Computed values

Si3C (#160), As_Si center (next to 3 C), 1 out of 21 by rev-vdW-DF2 (remark: doubtful: it includes the strain energy of another functional's geometry) → ΔE_sub 1.1 eV
Ge5Si2C3 (R3m), (11-20) surface, 6.9 Å film by PET-OMat-S (machine-learned potential) → surface formation energy 0.6 J/m²
Cs2TeBr3Cl3 (#42) by GGA-PBEsol → electron band mass 0.49 m_0
Na2TaNbO6 (#83) by mBJ (remark: doubtful) → electron band mass 0.58 m_0